Compound, Symmetry, Theory, Result
HfZrNiP, #11, r²SCAN, n(P 3p) per atom summed over filled states 3.8; centroid of the occupied P 3p PDOS (E_F = 0) -4.49 eV
CsAgPaSe4, #11, r2SCAN+rVV10, n(Cs 5p) per atom summed over filled states 6.0; centroid of the occupied Cs 5p PDOS (E_F = 0) -8.96 eV; n(Ag 4d) per atom summed over filled states 9.7; centroid of the occupied Ag 4d PDOS (E_F = 0) -4.72 eV; n(Pa 6d) per atom summed over filled states 2.8; n(Pa 5f) per atom summed over filled states 1.7
Mn2FeTa6O18, #12, r2SCAN+U, n(O 2p) per atom summed over filled states 5.0; occupied O 2p band center relative to the valence band maximum -3.98 eV
La4PdGa3, #25, r²SCAN, n(La 5d) per atom summed over filled states 2.1; centroid of the occupied La 5d PDOS (E_F = 0) -1.53 eV; n(La 4f) per atom summed over filled states 0.1; centroid of the occupied La 4f PDOS (E_F = 0) -1.18 eV; n(Pd 4d) per atom summed over filled states 9.2; centroid of the occupied Pd 4d PDOS (E_F = 0) -3.42 eV
La3Cu2Ga9, #71, r²SCAN, n(La 5d) per atom summed over filled states 2.3; centroid of the occupied La 5d PDOS (E_F = 0) -2.53 eV; n(La 4f) per atom summed over filled states 0.2; centroid of the occupied La 4f PDOS (E_F = 0) -1.82 eV; n(Cu 3d) per atom summed over filled states 9.7; centroid of the occupied Cu 3d PDOS (E_F = 0) -3.31 eV
TlErCr2O8, #164, r²SCAN, n(Cr 3d) per atom summed over filled states 3.9; occupied Cr 3d band center relative to the valence band maximum -3.54 eV; n(O 2p) per atom summed over filled states 4.7; occupied O 2p band center relative to the valence band maximum -1.92 eV
Sr2CuPtO6, #87, r2SCAN+U, n(Cu 3d) per atom summed over filled states 9.2; centroid of the occupied Cu 3d PDOS (E_F = 0) -3.75 eV; n(Pt 5d) per atom summed over filled states 7.1; centroid of the occupied Pt 5d PDOS (E_F = 0) -5.23 eV; n(O 2p) per atom summed over filled states 5.0; centroid of the occupied O 2p PDOS (E_F = 0) -2.71 eV
Rb5ThF9, #36, r²SCAN, n(Rb 4p) per atom summed over filled states 6.0; occupied Rb 4p band center relative to the valence band maximum -7.41 eV; n(Th 6d) per atom summed over filled states 1.2; occupied Th 6d band center relative to the valence band maximum -2.24 eV; n(Th 5f) per atom summed over filled states 0.6; occupied Th 5f band center relative to the valence band maximum -1.49 eV
Sr2Ir4ZnSn3, #115, r²SCAN, n(Sn 5p) per atom summed over filled states 2.9; centroid of the occupied Sn 5p PDOS (E_F = 0) -3.51 eV
SrLaGe4, I-4m2, r²SCAN, n(Ge 4p) per atom summed over filled states 2.9; centroid of the occupied Ge 4p PDOS (E_F = 0) -3.37 eV
Tl2Zr(PO4)2, #147, r²SCAN, n(Tl 6s) per atom summed over filled states 1.9; occupied Tl 6s band center relative to the valence band maximum -2.29 eV; n(Tl 6p) per atom summed over filled states 0.4; occupied Tl 6p band center relative to the valence band maximum -2.68 eV; n(Zr 4d) per atom summed over filled states 1.7; occupied Zr 4d band center relative to the valence band maximum -3.95 eV
LiUSn2S5, Cmc21, r2SCAN+rVV10, n(U 6d) per atom summed over filled states 2.6; n(U 5f) per atom summed over filled states 2.8; occupied U 5f band center relative to the valence band maximum -1.74 eV; n(Sn 5s) per atom summed over filled states 1.8; occupied Sn 5s band center relative to the valence band maximum -5.55 eV; n(Sn 5p) per atom summed over filled states 1.6